Simulation summary

crystal; system; theory; remark; d_avg of the bonds involved in the stretching mode [angstrom]
hydroxylated (101) face of α-cristobalite SiO2 with 4.9 OH nm⁻² present as single silanols; "band of the Si-O stretch of O bonded to Hf and Si (mixed with the Hf-O stretch of O bonded to Hf and Si; one mode per cell) at the reacting site after the step O-HfBr3* + H2O → O-HfBr2(OH)* + HBr (earlier: HfBr4 binds at O-H and loses Br as HBr), 1.6 nm² cell"; PBEsol; the product may have lower forms; 1.619